First-principles data

According to r2SCAN+rVV10, the reaction SiH3* + H* → SiH2* + H2(g) (elimination from an adsorbed fragment; the group's H leaves with the other site's H) at an atom of a step's edge and a top atom bonded to it (C-SiH3 and Si-H) on otherwise H-terminated 4H-SiC(0001) with bilayer steps (in-plane supercell area 2.62 nm²) has a R(H-H) in the transition-state geometry, new bond of 0.91 Å, a TS bond length of the shorter of the two Si–H bonds that are cleaved of 1.83 Å, a TS bond length of the longer of the two Si–H bonds that are cleaved of 2.27 Å and a lower bound on ν<sub>imag</sub> at the transition state of 998 cm^-1.
At the r2SCAN+rVV10 level, the reaction N2H4(g) + H* → N2H3* + H2(g) (exchange with a surface group; the molecule's H atom bonds to the surface group's H atom, and the rest of the molecule stays on the surface) at a surface Al atom on H-covered AlN(0001) (H on three top atoms in four, 1.00 nm² cell) shows a hydrogen-hydrogen distance at the transition state for the bond the reaction forms of 0.82 Å, a TS bond length of the scissile N-H bond of 1.80 Å, a TS bond length of the scissile Al-H bond of 1.86 Å and a lower bound on the magnitude of the TS imaginary frequency of 228 cm^-1.
According to r2SCAN+rVV10, the reaction SiH4(g) + H* → SiH3* + H2(g) (exchange with a surface group; the molecule's H atom bonds to the surface group's H atom, and the rest of the molecule stays on the surface) at a surface N atom on H-covered InN(000-1) surface (three-quarters of the surface atoms H-terminated, A = 1.30 nm² per cell) has a R(H-H) in the transition-state geometry, new bond of 1.00 Å, a d(Si–H) at the TS (bond cleaved) of 2.15 Å, a d(N–H) at the TS (bond cleaved) of 1.33 Å and a lower bound on ν<sub>imag</sub> at the transition state of 1076 cm^-1.